Calculated properties

tetragonal Cs2AmCl4 (space group I4/mmm) / HSE06 / calculated band gap 2.0 eV
tetragonal Cs2CrH5 (space group P4/mmm) / HSE06 / calculated band gap 3.5 eV